Computed values

Formula, Space group, Functional, Im ε_inter at ħω = 3 eV, Im ε_inter at ħω = 5 eV
TaMnCoRu, F-43m, r2SCAN, 31, 15
cubic VCr, #221, r2SCAN, 36, 8.4